DFT results

Crystal	Symmetry	Case	Theory	Remark	Energy of defect formation with the Fermi level at the gap centre [eV]
In2GeS4	#62	missing S atom (VS), 4c site at fractional coordinates (0.38, 0.25, 0.47), growth optimized for forming this defect	r2SCAN with HSE06 band edges	further charges may be stable	1.43
ordered Hf0.75Ti0.25O2	#2	native O interstitial (O_i), optimal growth conditions for forming the defect	r2SCAN with HSE06 band edges	-	2.72
ordered Mg0.5Zn0.5Se	#31	native Mg interstitial (Mg_i), optimal growth conditions for forming the defect	r2SCAN+rVV10 with HSE06 band edges	further charges may be stable	1.46
C40 CrSi2	#180	missing Cr atom (VCr), optimal growth conditions for forming the defect	r2SCAN with HSE06 band edges	-	2.15
zincblende Ge0.5Si0.5	#216	H on the Ge site (HGe), optimal growth conditions for forming the defect	r2SCAN with HSE06 band edges	-	3.79
Ruddlesden-Popper Sr2HfO4	#139	native Sr interstitial (Sr_i), optimal growth conditions for forming the defect	r2SCAN with HSE06 band edges	further charges may be stable; The perfect crystal gains by a distortion that a defect or a carrier set off in another calculation, so it is probably unstable at 0 K, and these numbers are for the undistorted form	0.26
Y3ScO6	#206	Mg on the Y site (MgY), optimal growth conditions for forming the defect	r2SCAN with HSE06 band edges	further charges may be stable	0.67
CuGa2AsSe2	I-4m2	N on Se's site, in the growth that favours it most	r2SCAN with HSE06 band edges	-	2.35
Hg2ZnTe3	#9	H interstitial (H_i), optimal growth conditions for forming the defect	r2SCAN+rVV10 with HSE06 band edges	-	1.43
matlockite-type SrClF	-	native Sr interstitial (Sr_i), optimal growth conditions for forming the defect	r2SCAN with HSE06 band edges	further charges may be stable	1.62
skutterudite Co2Ge3Te3	#148	As on the Te site (AsTe), 18f site at (0.05, 0.6, 0.6), most favorable growth conditions for the defect	r2SCAN with HSE06 band edges	further charges may be stable	0.19
BiIn3S4	Cc	F on S's site, site 4a at 0.37 0.22 0.07, in the growth that favours it most	r2SCAN+rVV10 with HSE06 band edges	-	-0.49